Calculated properties

Pb2LaF7 (space group P1) by r²SCAN → ΔEf -3.32 eV per atom
orthorhombic ThIr2B2 (space group Fddd) by GGA-PBE → ΔEf -0.73 eV per atom